Calculated properties

* strontium oxide Sr8O7 (space group P4/mmm): r2SCAN+rVV10 enthalpy of formation -2.78 eV per atom